Calculated properties

crystal, space group, theory, result, lab value
Ru2Ge3, I4/mmm, DFT-PBEsol, mass per unit volume 9.758 g/cm³; mean distance to the closest neighbouring atom 2.587 Å; lattice parameter along the a axis 3.185 Å; cell length c 14.09 Å; Ge-site bond length averaged over the 14 nearest neighbours 2.830 Å, "Ru2Ge3 (orthorhombic Ru2Ge3 type, Pbcn): density 9.23 g/cm³ (X-ray density)"
BaMg2SbAs, C2/m, DFT-PBEsol, mass per unit volume 4.389 g/cm³; mean distance to the closest neighbouring atom 2.874 Å; lattice parameter along the a axis 17.60 Å; lattice parameter b 4.606 Å; cell length c 8.000 Å; β (conventional cell) 116.7 °, -